Task: estimate the PBEsol result for ScRh₂NiC (space group P4/mmm, tetragonal).
Answer: formation energy -0.44 eV per atom

Q: What does PBEsol give for ZrMnZn₃Cu (space group R3m, rhombohedral)?
A: The formation energy is -0.14 eV per atom.

Q: What does LDA give for Nb2Mo2C3 (space group R3m) (4 + 4 superlattice)?
A: The volume is 11.5 Å³ per atom.

Task: estimate the r²SCAN result for Mo₂RhNi (space group Pmmn, orthorhombic).
Answer: formation energy -0.09 eV per atom

Q: What does PET-OMAD-S+D3(BJ) (machine-learned potential) give for KBaSb (space group P63/mmc)?
A: The formation energy is -0.87 eV per atom.

Task: estimate the LDA result for ditantalum silicide (Ta₂Si) (space group I4/mcm, tetragonal).
Answer: density of states within about 0.4 eV of the Fermi level 0.605 states/eV per atom

Task: estimate the HSE06 result for Sn3Pb3SeSTe4 (space group P1) (2 + 2 superlattice).
Answer: density 6.989 g/cm³, mean distance to the nearest neighbour 2.933 Å, lattice constant a 7.710 Å, lattice constant b 8.879 Å, lattice constant c 11.10 Å and mean distance from S to its 6 nearest neighbours 3.053 Å

Q: What does PBEsol give for HfMn₄Zn (space group F4̄3m, cubic)?
A: The volume is 12.5 Å³ per atom.

Task: estimate the r²SCAN result for Zr₃Cd (space group Pm3̄n, cubic).
Answer: density 7.246 g/cm³, mean distance to the nearest neighbour 2.890 Å, lattice constant a 5.614 Å and mean distance from Cd to its 12 nearest neighbours 3.138 Å

Task: estimate the PBEsol result for rutile (titanium dioxide) (remark: doubtful: two programs disagree under PBEsol).
Answer: reflectance at 589 nm 26.46 %, refractive index at 589 nm 3.119 and extinction coefficient at 193 nm 1.017
Experiment gives it a refractive index of 2.76 (rutile, average).

Q: What does PBEsol give for Os₂MnCoSn₈ (space group P42₁2, tetragonal) (2 + 2 superlattice)?
A: The density of states within about 0.4 eV of the Fermi level is 0.577 states/eV per atom, the spin polarisation near the Fermi level is -16.81 % and the largest spin moment on one atom is 2.746 μB.

Q: What does r²SCAN give for Cr2TiTe2Se2 (space group Cm) (1 + 1 superlattice)?
A: The density of states within about 0.4 eV of the Fermi level is 0.300 states/eV per atom, the spin polarisation near the Fermi level is 91.46 % and the largest spin moment on one atom is 3.582 μB.